Calculated properties

Task: estimate the r2SCAN+rVV10 result for rock-salt HfC.
Answer: density of states within about 0.4 eV of the Fermi level 0.128 states/eV per atom